Simulation summary

Ag2Bi3 [#164] by r2SCAN => volume per atom 27.5 Å^3/atom
SrLa2P2Cl2 [#9] by PBEsol => volume per atom 25.6 Å^3/atom